Simulation summary

Within LDA, praseodymium-doped HfO₂ in the polar Pca2_1 phase, Pr on 12.5% of cation sites with compensating V_O on 3.12% of O sites (stress-free, one Hf₂₈Pr₄O₆₂ SQS, monodomain, 1 = long axis, 3 = polarization direction with fluorite as the nonpolar reference) (remark: not checked against measurements; the polar phase is strongly distorted) is found to have a piezoelectric constant e33 of -0.36 C/m², a piezoelectric constant e31 of 0.06 C/m², a piezoelectric constant e32 of -0.44 C/m², a piezoelectric constant e15 of 0.31 C/m² and a piezoelectric constant e24 of 0.72 C/m².

the gas-phase electron-impact dissociative ionization Sb(CF₃) + e⁻ → CF₃⁺ + Sb + 2e⁻ was studied in PBE0-D3(BJ)//ωB97X-D3(BJ) (remark: not checked against measurements), where its thermochemical threshold energy at 0 K equals 11.08 eV.

Sb on Te's site in free-standing monolayer 2H-MoTe2 was studied in HSE06, where its most stable charge with Fermi level in mid gap equals -1 e, its highest stable charge equals 0.00 e and its lowest stable charge equals -1 e.

Within PBEsol, a coherently strained Pt film on clean Ti-terminated TiN(111) (remark: the same calculation in r2SCAN+rVV10 missed its lab check on wetting; the slab's magnetism may be an artefact) is found to have an energy per atom to add monolayer 1 from the unstrained bulk metal (negative if it wets) of -1.27 eV, an energy per atom to add monolayer 2 from the unstrained bulk metal of 0.54 eV, an energy per atom to add monolayer 3 from the unstrained bulk metal of 0.30 eV and a change in surface energy from the first monolayer, against the bulk metal of -2.63 J/m².

The Al PKA in AlN (aluminium nitride) (P6₃mc) (WZ, PKA coordinated by 4 N, 192 atoms, 0 K, [0.91 -0.22 -0.69 -1] recoil, 48° to a PKA→bonded neighbor vector, impact parameter b = 0.9 Å for N 4.3 Å downrange, single run, E_PKA = 42.8 eV) was studied in r2SCAN molecular dynamics, where its distance of the struck atom from its site (at 35.96 fs) equals 3.70 Å, its distance of the struck atom from its site (at 55.82 fs) equals 3.97 Å, its distance of the struck atom from its site (at 81.74 fs) equals 4.27 Å, its distance of the struck atom from its site (at 121.57 fs) equals 4.60 Å, its distance of the struck atom from its site (at 182.83 fs) equals 4.22 Å and its distance of the struck atom from its site (at 270.62 fs) equals 4.41 Å.

An O atom (bonded to 2 In and 1 Ga; 2.76 Å from the defect) at an O vacancy holding one H (charge +1; as H on metal; the missing O was bonded to 2 In and 2 Ga; nearest metals Ga at 2.0 Å, In at 2.1 Å, Ga at 2.3 Å, In at 2.7 Å and Ga at 3.3 Å) in a-InGaO (In:Ga = 3:1) was studied in r²SCAN (remark: not checked against measurements; a learned potential made the glass; without the cell's charged background, about 0.2 eV higher per unit of positive charge; with the core hole its sign may differ), where its initial-state O 1s binding-energy shift (relative to its element's mean in the defect-free film) equals -0.47 eV and its initial-state O 1s binding-energy shift (relative to the same atom without the defect) equals 0.10 eV.

Within HSE06 on r2SCAN geometries, a Ga atom (bonded to 4 O; 2.83 Å from the defect) at interstitial H (charge +1; as a hydroxyl; nearest metals Ga at 2.4 Å, Zn at 2.5 Å, In at 2.7 Å, Ga at 2.8 Å and In at 3.1 Å) in amorphous-phase InGaZnO₄ (remark: such values missed their lab check; a learned potential made the glass; the sign means little, as η is near 1) is found to have a quadrupole coupling C_Q of ⁷¹Ga of -16.2 MHz.

Within r2SCAN ΔSCF on r2SCAN+rVV10 geometries, a Mo atom (in Cl4Mo; bonded to 4 Cl, and to 5 Co of the surface) of reacted MoCl5 (split into Cl4Mo (on Co) and Cl (on Co)) on uncovered (0001) face of cobalt (at a coverage of 1.19/nm²) (remark: not checked against measurements; other products may be lower; about the mean of a spin-split line; less sure for a transition metal in a compound) is found to have a core-level Mo 3d5/2 binding-energy shift (relative to Mo bonded to 6 C in gaseous hexacarbonylmolybdenum, after adding the adsorbate-free surface's work function) of -1.93 eV, an initial-state part of the Mo 3d5/2 shift (relative to Mo bonded to 6 C in gaseous hexacarbonylmolybdenum, after adding the adsorbate-free surface's work function) of 1.23 eV and a final-state (screening) part of the Mo 3d5/2 shift (relative to Mo bonded to 6 C in gaseous hexacarbonylmolybdenum, after adding the adsorbate-free surface's work function) of -3.16 eV.

CH₃CHO on Ni-terminated δ-Ni₂Si(100), axes b < a < c was studied in r2SCAN+rVV10//rev-vdW-DF2 (remark: the same calculation in rev-vdW-DF2 missed its lab check on binding energies), where its harmonic free energy of adsorption at 10 Pa (200 °C) equals 0.13 eV, its harmonic free energy of adsorption at 10 Pa (300 °C) equals 0.38 eV and its harmonic free energy of adsorption at 10 Pa (400 °C) equals 0.62 eV.

the gas-phase reaction CaF2 → CaF + F was studied in ωB97M-V//PBE0-D3(BJ) (remark: not checked against measurements), where its bond dissociation enthalpy at 298 K equals 589.5 kJ/mol, its Gibbs energy of reaction at 298 K and 1 bar equals 556 kJ/mol, its Gibbs energy of reaction at 500 K and 1 bar equals 532 kJ/mol and its Gibbs energy of reaction at 700 K and 1 bar equals 507 kJ/mol.

Within optB88-vdW//rev-vdW-DF2, AlCl on Al/Ni-terminated NiAl(110) (remark: the same calculation in rev-vdW-DF2 missed its lab check on binding energies) is found to have a harmonic free energy of adsorption at 10 Pa (200 °C) of -1.08 eV, a harmonic free energy of adsorption at 10 Pa (300 °C) of -0.85 eV and a harmonic free energy of adsorption at 10 Pa (400 °C) of -0.62 eV.

An In atom (neighbours O at 2.08, 2.12, 2.15, 2.22 and 2.23 Å; nearest metal Ga at 3.13 Å; 4.61 Å from the defect) at an O vacancy (charge +1; the missing O was bonded to 1 Ga and 2 Zn; nearest metals Ga at 1.7 Å, Zn at 2.0 Å, Zn at 2.1 Å, Zn at 3.0 Å and Ga at 3.5 Å) in amorphous In-Ga-Zn-O (In:Ga:Zn = 2:1:3) was studied in r²SCAN (remark: not checked against measurements; a learned potential made the glass; this method's Ga and In couplings were 30 to 70% too small in two measured radicals; the isotropic part lacks core polarization; this form is never the stable one in HSE06), where its isotropic ¹¹⁵In hyperfine coupling equals 79.5 MHz, its principal ¹¹⁵In hyperfine value (smallest in size) equals 77.1 MHz, its principal ¹¹⁵In hyperfine value (middle in size) equals 77.6 MHz and its principal ¹¹⁵In hyperfine value (largest in size) equals 83.9 MHz.